First-principles data

r2SCAN+rVV10 run on hydroxylated (101) face of α-cristobalite SiO2 with 4.9 OH nm⁻² present as single silanols, band of the C-H stretch of CH bonded to two C and O (3 modes per cell) at the reacting site after the step O-H* + Hf(OiPr)4 → O-Hf(OiPr)3* + iPrOH, slab model with a cell area of 1.6 nm² (remark: not checked against measurements; the product may have lower forms) finished: IR intensity per cell with the field normal to the surface = 40 km/mol